First-principles data

* amorphous oxide of In and Ga in the atomic ratio 1:5, Ga atom (bonded to 5 O; 3.78 Å from the defect) at an O vacancy holding one H (charge +1; as H on metal; the missing O was bonded to 1 In and 2 Ga; nearest metals Ga at 1.7 Å, In at 2.1 Å, Ga at 2.3 Å, Ga at 3.2 Å and Ga at 3.4 Å): HSE06 on r²SCAN geometries (remark: such values missed their lab check; a learned potential made the glass) ⁷¹Ga quadrupole coupling C_Q (eQV_zz/h) 15.0 MHz
* an antiparallel bilayer of GaSe-type InS in AbbA CbbC stacking, sites lettered from the bottom, anions in capitals: optB86b-vdW (remark: not checked against measurements) valence-band maximum (VBM) vs. vacuum above the slab -6.273 eV, CB edge position vs. top vacuum level -4.928 eV